Calculated properties

crystal, space group, method, lowest optical phonon at the zone centre (negative if imaginary) [cm⁻¹]
Sc4C3, R-3m, DFT-PBEsol, 101.2